## clean (110) surface of copper, surface Cu atom (bonded to H and 7 Cu, and to Si of the adsorbate; 0.1 Å above the adsorbate-free surface's top heavy atom; one of 3 alike) beside the adsorbed product of the step SiH4 → SiH3* + H*, coverage 0.93 per nm²
r²SCAN ΔSCF on r²SCAN+rVV10 geometries results
remark: its lab check passed, but had no case like this; the product may have lower forms
Cu 2p3/2 core-level binding energy relative to E_F (calibrated against one experimental peak): 933.03 eV
Cu 2p3/2 core-level shift with respect to the substrate line: 0.23 eV
Cu 2p3/2 core-level shift excluding final-state screening, relative to the same line of the substrate: 0.18 eV
final-state component of the Cu 2p3/2 CLS (referenced to the substrate line): 0.05 eV